Formula & System & Method & Remark & Initial-state chemical shift of the O 1s binding energy from its mean in the defect-free film [eV] & Initial-state contribution to the O 1s binding energy shift, referenced to the same atom with no defect present [eV] \\
\hline
amorphous InGaZnO4 of low density (5.24 g/cm³) & O atom (bonded to 1 In and 2 Ga; 4.00 Å from the defect) at interstitial H (charge +1; as a hydroxyl; nearest metals Ga at 2.4 Å, Zn at 2.5 Å, Ga at 2.7 Å, Ga at 3.4 Å and Zn at 3.5 Å) & r²SCAN & not checked against measurements; a learned potential made the glass; without the cell's charged background, about 0.2 eV higher per unit of positive charge; with the core hole its sign may differ & 0.31 & 0.07 \\